At the r2SCAN+rVV10 level, tetragonal Cs2EuMgSb2 [P-4m2] shows a volume of 40.4 Å³ per atom.

At the r2SCAN+U level, tetragonal Ra2MnNbO6 [I4/mmm] shows a volume of 14.1 Å³ per atom.

According to r2SCAN+rVV10, tetragonal Ca2La2Sb2N [I4/mmm] has a volume of 26.9 Å³ per atom.

According to r2SCAN+rVV10, triclinic Ag2CuPdCl6 [P1] has a volume of 22.3 Å³ per atom.